First-principles data

Task: estimate the GGA-PBEsol result for YRhZn2Cd2 (Imm2) (remark: doubtful: the cell is unstable against strain in DFT).
Answer: B$_{0}$ 107 GPa

Q: What does PET-OMat-S (machine-learned potential) give for Ba3CaS4 (Cmmm)?
A: The B$_{0}$ is 44 GPa.

Task: estimate the HSE06 hybrid DFT result for Zr$_{4}$C$_{2}$NO (Cmmm).
Answer: B$_{0}$ 242 GPa

Q: What does SevenNet-0 (machine-learned potential) give for Ba$_{2}$Ca$_{2}$Au$_{4}$BiSb$_{3}$ (Cm)?
A: The B$_{0}$ is 40 GPa.

Q: What does GGA-PBEsol give for AuAgCuIn (P3m1)?
A: The B$_{0}$ is 111 GPa.

Task: estimate the GGA-PBEsol result for MgMnNi₂N (P4/mmm, #123).
Answer: B$_{0}$ 171 GPa

Q: What does PET-OMat-S (machine-learned potential) give for MgSbSe$_{2}$I (C2/m)?
A: The B$_{0}$ is 23 GPa.

Q: What does r2SCAN+D3(BJ) give for AlGaSn$_{2}$Te$_{2}$ (P2/m)?
A: The B$_{0}$ is 27 GPa.